DFT results

According to HISS, a (112̄0)-oriented InAl₂B₂As₅ surface in R3m, no. 160 (film thickness 5.7 Å) has a calculated minimum direct band gap of 1.117 eV.
At the LDA level, a substitutional iridium impurity at the aluminum site in chalcopyrite silver aluminum sulfide (1 in every 8 substituted) shows a total magnetic moment per cell of 2.001 μB and a maximum local spin moment of 0.899 μB.
At the HSE06 level, a (112̄0)-oriented Mn₂ZnC surface in R3m, no. 160 (film thickness 7.0 Å) shows a density of electronic states g(E) within roughly 0.2 eV on either side of the Fermi level of 0.211 states/eV per atom, a spin polarisation near the Fermi level of 16.34 % and a maximum local spin moment of 3.280 μB.
At the PBEsol level, a substitutional rhodium impurity at the tantalum site in double perovskite strontium aluminum tantalate in Fm3̄m, no. 225 (1 in every 4 substituted) shows a total magnetic moment per cell of 2 μB and a maximum local spin moment of 0.889 μB.
At the MS2 level, a substitutional arsenic impurity at the selenium site in magnesium selenide (MgSe) in P4₂/mnm, no. 136 (1 in every 16 substituted) (remark: doubtful: it includes the strain energy of another functional's geometry) shows a substitutional energy of 2.9 eV.
At the PBEsol level, Hf₅ZrTi₂N₄ in P1, no. 1 shows a density of electronic states g(E) within roughly 0.4 eV on either side of the Fermi level of 0.465 states/eV per atom.
At the PBEsol+SOC level, a (001)-oriented ScMnGe surface in P4/nmm, no. 129 (film thickness 6.7 Å) shows a net magnetic moment μ of 0.7 μB per atom.
According to PBEsol, AgAl₆ in R3̄m, no. 166 has a density of electronic states g(E) within roughly 0.2 eV on either side of the Fermi level of 0.379 states/eV per atom, a shear modulus (VRH average) of 31.09 GPa, a Young's modulus (Voigt–Reuss–Hill average) of 83.60 GPa, an elastic modulus C11 of 123.2 GPa, an elastic modulus C12 of 67.38 GPa and an elastic modulus C13 of 72.89 GPa.
At the r2SCAN level, Ru10Pd2Ga11Pb in P1 shows a density of electronic states g(E) within roughly 0.4 eV on either side of the Fermi level of 0.480 states/eV per atom.
According to HSE06, the (100) surface of Ta2Sn in I4/mmm (8.8 Å film) (remark: doubtful: it includes the strain energy of another functional's geometry) has a surface energy of 2.4 J m⁻².
At the PBEsol+U level, a substitutional phosphorus impurity at the oxygen site in LN-type zinc metatitanate (1 in every 24 substituted) shows a total magnetic moment per cell of 1 μB and a maximum local spin moment of 0.311 μB.
According to BEEF-vdW, the neutral iridium vacancy in LaIrAs₂ in R3̄m, no. 166 (32-atom host supercell, chemical potentials taken from the elemental phases) (remark: doubtful: it includes the strain energy of another functional's geometry) has a formation enthalpy of 2.7 eV.